Formula	Symmetry	System	Functional	Result
L21 Mn2CrAl	Fm-3m	double counting: fixed, kelvin: 600	PBEsol+DMFT at 600 K with a fixed double counting, paramagnetic	E$_g$ (DMFT, paramagnetic) 0.0 eV; DMFT mass enhancement 1.9; γ$_{DMFT}$ per f.u. 20.1 mJ/(mol K²); largest long-lived local moment along one axis in paramagnetic DMFT 0.8 Bohr magnetons; maximum instantaneous local moment along a single axis (DMFT) 2.17 Bohr magnetons
Ti$_2$Mn$_3$Ge$_3$O	#193	double counting: fixed, kelvin: 600	PBEsol+DMFT at 600 K with a fixed double counting, paramagnetic	E$_g$ (DMFT, paramagnetic) 0.0 eV; largest long-lived local moment along one axis in paramagnetic DMFT 3.8 Bohr magnetons; maximum instantaneous local moment along a single axis (DMFT) 3.90 Bohr magnetons
Ti4MnBeSi2	I4/mcm	double counting: fixed, kelvin: 600	PBEsol+DMFT at 600 K with a fixed double counting, paramagnetic	E$_g$ (DMFT, paramagnetic) 0.0 eV; DMFT mass enhancement 1.4; γ$_{DMFT}$ per f.u. 23.5 mJ/(mol K²); largest long-lived local moment along one axis in paramagnetic DMFT 0.9 Bohr magnetons; maximum instantaneous local moment along a single axis (DMFT) 2.23 Bohr magnetons
Co$_2$NbO$_6$	#136	double counting: following, kelvin: 600	PBEsol+DMFT at 600 K, paramagnetic	E$_g$ (DMFT, paramagnetic) 0.0 eV; DMFT mass enhancement 1.8; γ$_{DMFT}$ per f.u. 34.3 mJ/(mol K²); largest long-lived local moment along one axis in paramagnetic DMFT 0.5 Bohr magnetons; maximum instantaneous local moment along a single axis (DMFT) 1.35 Bohr magnetons
Mo$_2$Mn$_3$Si	#194	double counting: fixed, kelvin: 600	PBEsol+DMFT at 600 K with a fixed double counting, paramagnetic	E$_g$ (DMFT, paramagnetic) 0.0 eV; DMFT mass enhancement 2.3; γ$_{DMFT}$ per f.u. 71.7 mJ/(mol K²); largest long-lived local moment along one axis in paramagnetic DMFT 1.3 Bohr magnetons; maximum instantaneous local moment along a single axis (DMFT) 2.31 Bohr magnetons
Co$_2$IrPd$_2$	#139	u: 6.8, double counting: fixed, kelvin: 600	PBEsol+DMFT at 600 K with U = 6.8 eV and a fixed double counting, paramagnetic	E$_g$ (DMFT, paramagnetic) 0.0 eV; DMFT mass enhancement 2.1; γ$_{DMFT}$ per f.u. 44.9 mJ/(mol K²); largest long-lived local moment along one axis in paramagnetic DMFT 1.0 Bohr magnetons; maximum instantaneous local moment along a single axis (DMFT) 1.72 Bohr magnetons
Co$_2$SiO$_4$ (cobalt(II) orthosilicate)	#122	double counting: following, kelvin: 600	PBEsol+DMFT at 600 K, paramagnetic	E$_g$ (DMFT, paramagnetic) 4.7 eV; largest long-lived local moment along one axis in paramagnetic DMFT 2.9 Bohr magnetons; maximum instantaneous local moment along a single axis (DMFT) 2.90 Bohr magnetons
MgMnRh$_2$	#225	double counting: fixed, kelvin: 600	PBEsol+DMFT at 600 K with a fixed double counting, paramagnetic	E$_g$ (DMFT, paramagnetic) 0.0 eV; largest long-lived local moment along one axis in paramagnetic DMFT 3.8 Bohr magnetons; maximum instantaneous local moment along a single axis (DMFT) 3.92 Bohr magnetons